First-principles data

a-InZnO (In:Zn = 2:1), In atom (bonded to 5 O; 3.72 Å from the defect) at an O vacancy holding two H (charge +2; as one H on metal and a hydroxyl; the missing O was bonded to 4 In; nearest metals In at 1.9 Å, In at 2.0 Å, In at 2.4 Å, In at 2.6 Å and In at 3.3 Å)
functional: r²SCAN
remark: not checked against measurements; a learned potential made the glass; includes a lasting rearrangement of the glass; without the cell's charged background, about 0.2 eV higher per unit of positive charge; with the core hole its sign may differ
In 1s binding energy shift in the initial-state approximation, relative to the In mean in the pristine film: -0.01 eV
initial-state In 1s core-level binding energy shift relative to the same atom in the defect-free structure: 0.16 eV